First-principles data

Si, Se(Si)–v(Si) pair, charge 0, spin 1, about C3v symmetry, nucleus: Si with 4 Si at 2.35 to 2.37 Å, 2.37 Å from the atom with the most spin, mean of 6 alike by DD-PBE0 on HSE06 geometries (remark: the ground state is unsure) -> ∫(ρ↑ − ρ↓) dV over the atom's Voronoi cell 0.048 electrons
alpha-quartz SiO2 in P3_221, trigonal, point defect C(O), charge +1, spin 1/2, about C1 symmetry, nucleus: Si with 4 O at 1.59 to 1.67 Å, 2.84 Å from the atom with the most spin by PBEsol on HSE06 geometries (remark: this charge is never the stable one) -> ∫(ρ↑ − ρ↓) dV over the atom's Voronoi cell 0.010 electrons
monoclinic InGaZnO4 in P2/m, monoclinic, Al(Ga)–F(i) pair, Ga and Zn ordered in rows, charge 0, spin 1/2, about C1 symmetry, nucleus: F with 1 Al at 1.78 Å and 2 Zn at 1.97 to 2.13 Å, part of the defect, 2.18 Å from the atom with the most spin by HSE -> ∫(ρ↑ − ρ↓) dV over the atom's Voronoi cell 0.041 electrons, s contribution to the site's PAW-sphere spin magnetisation 0.001 electrons, Np↑ − Np↓ in the atom's PAW sphere 0.040 electrons
HfSiO4 in I41/amd, vacancy of Hf, charge +1, spin 1/2, about C1 symmetry, nucleus: Si with 4 O at 1.60 to 1.70 Å, 1.7 Å from the atom with the most spin by DD-PBE0 on HSE06 geometries (remark: the state is in doubt) -> ∫(ρ↑ − ρ↓) dV over the atom's Voronoi cell -0.005 electrons
4H-SiC in P63mc, interstitial F next to interstitial O, 4H polytype, charge 0, spin 1/2, about Cs symmetry, nucleus: F with 2 Si at 1.80 to 2.06 Å, part of the defect, 2.09 Å from the atom with the most spin by PBEsol on HSE06 geometries (remark: this charge is never the stable one) -> ∫(ρ↑ − ρ↓) dV over the atom's Voronoi cell 0.041 electrons
baddeleyite (ZrO2), C(O)–v(O) pair, charge -1, spin 1/2, on the O site with 4 Zr at a mean 2.21 Å and the O site with 3 Zr at a mean 2.09 Å, about C1 symmetry, nucleus: Zr with 7 O at 2.06 to 2.28 Å, 3.39 Å from the atom with the most spin by HSE -> ∫(ρ↑ − ρ↓) dV over the atom's Voronoi cell 0.006 electrons, s contribution to the site's PAW-sphere spin magnetisation 0.002 electrons, d-orbital spin population in the atom's PAW sphere 0.005 electrons
ferroelectric orthorhombic HfO2, point defect v(Hf), charge -3, spin 1/2, about C1 symmetry, nucleus: Hf with 7 O at 2.02 to 2.24 Å, 2.11 Å from the atom with the most spin by DD-PBE0 on HSE06 geometries (remark: this charge is never the stable one; the electron may be partly the host's own) -> ∫(ρ↑ − ρ↓) dV over the atom's Voronoi cell -0.011 electrons
zinc-blende SiGe in F-43m, interstitial C, an ordered alloy, charge +1, spin 1/2, about C2v symmetry, nucleus: Si with 4 Ge at 2.38 to 2.40 Å, 5.39 Å from the atom with the most spin, mean of 4 alike by PBEsol on HSE06 geometries (remark: sensitive to the k-mesh) -> ∫(ρ↑ − ρ↓) dV over the atom's Voronoi cell 0.009 electrons
beta-Si3N4 in P63/m, Mn on Si's site, charge 0, spin 3/2, about Cs symmetry, nucleus: Si with 4 N at 1.69 to 1.74 Å, 2.97 Å from the atom with the most spin, mean of 2 alike by HSE -> ∫(ρ↑ − ρ↓) dV over the atom's Voronoi cell 0.017 electrons, s contribution to the site's PAW-sphere spin magnetisation 0.002 electrons, Np↑ − Np↓ in the atom's PAW sphere 0.006 electrons, d-orbital spin population in the atom's PAW sphere 0.005 electrons
GaP, point defect v(P), charge +2, spin 1/2, about C3v symmetry, nucleus: Ga with 4 P at 2.35 to 2.40 Å, 6.84 Å from the atom with the most spin, mean of 3 alike by r2SCAN on HSE06 geometries (remark: this charge is never the stable one) -> ∫(ρ↑ − ρ↓) dV over the atom's Voronoi cell 0.004 electrons
HfZrO4 in Pc, Ga on Hf's site, polar orthorhombic phase, Hf and Zr in alternate (001) planes, charge +1, spin 1, about C1 symmetry, nucleus: Hf with 7 O at 2.02 to 2.23 Å, 3.76 Å from the atom with the most spin by PBEsol on HSE06 geometries (remark: a lower, rearranged state exists) -> ∫(ρ↑ − ρ↓) dV over the atom's Voronoi cell -0.011 electrons
sapphire (Al2O3), point defect Al(i), charge 0, spin 1/2, about C3 symmetry, nucleus: O with 4 Al at 1.81 to 2.02 Å, 1.81 Å from the atom with the most spin, mean of 3 alike by r2SCAN on HSE06 geometries (remark: the state is in doubt) -> ∫(ρ↑ − ρ↓) dV over the atom's Voronoi cell 0.059 electrons